DFT results

Ba2CaPdO6 (Fm-3m) by HSE06 -> calculated bandgap 0.20 eV